Calculations on Ir7Cu intermetallic (Fm-3m) with DFT-PBEsol yield a GH of 186.3 GPa, a Hill Young's modulus EH of 475.9 GPa, a single-crystal elastic constant C11 of 533.3 GPa, a single-crystal elastic constant C12 of 266.8 GPa, a single-crystal elastic constant C44 of 233.3 GPa and a Poisson's ratio (Voigt–Reuss–Hill average) of 0.277.
With PET-OMAD-S (machine-learned potential), we obtain for Zr4P3N (Pm-3m) a GH of 69.94 GPa, a Hill Young's modulus EH of 181.3 GPa, a highest zone-center phonon frequency of the computed cell of 409.6 cm⁻¹, a Poisson's ratio (Voigt–Reuss–Hill average) of 0.296, an isotropic aggregate VP of 6.376 km s⁻¹ and a polycrystalline transverse sound velocity of 3.433 km s⁻¹.
With DFT-PBEsol, we obtain for KNaHfF6 (P312) a GH of 10.39 GPa, a Hill Young's modulus EH of 26.82 GPa, a single-crystal elastic constant C11 of 44.54 GPa, a single-crystal elastic constant C12 of 22.59 GPa and a single-crystal elastic constant C13 of 13.74 GPa.
Calculations on Pd5Ag2Cu (I4/mmm) with EAM (force field) yield a GH of 43.98 GPa, a Hill Young's modulus EH of 121.3 GPa, a single-crystal elastic constant C11 of 243.9 GPa, a single-crystal elastic constant C12 of 109.6 GPa, a single-crystal elastic constant C13 of 148.9 GPa and a single-crystal elastic constant C33 of 195.5 GPa.